K2TeBr4I2 [C2/m] by DFT-PBEsol → atomic volume 36 Å3/atom